Calculated properties

HfZr3O8 (space group P-4m2, No. 115), under uniaxial strain of +3.6% in the [001] direction, other dimensions fixed by DFT-PBEsol => theoretical lowest direct bandgap 4.149 eV